Simulation summary

Formula  Case  Theory  Remark  -1/-2 trap level above the valence band edge of 4H-SiC [eV]
near-interface carbon interstitial in SiO2/4H-SiC(1-100)  0.6 Å into the amorphous SiO2 from interface 2, bonded to 1 C + 1 O at charge +2, bonded to 1 C + 2 Si at charge -2  r²SCAN  one site in one model; one charge is only metastable; not converged with the cell's size; the same calculation in HSE06 missed its lab check  2.81